We ran GGA-PBEsol on Y₂In₃GaN₆ (space group P4mm) (pressure: 5 GPa) and found that its volume per atom is 12.5 A^3/atom.